Simulation summary

| compound | symmetry | case | theory | absorption edge at α = 10 μm⁻¹ [eV] | power reflection coefficient at 589 nm [%] | real part of the complex refractive index at 589 nm | k at 589 nm | real part of the complex refractive index at 193 nm | k at 193 nm |
|---|---|---|---|---|---|---|---|---|---|
| orthorhombic Cu2BaSe2 | - | +3% biaxial strain in the (001) plane | GW (G₀W₀@r²SCAN) | 2.210 | 29.34 | 3.310 | 0.400 | 2.348 | 1.863 |
| YGeTaO6 | P312 | -3% biaxial strain in the (0001) plane | HSE06 | 6.059 | 10.85 | 1.983 | 0.000 | 2.829 | 0.542 |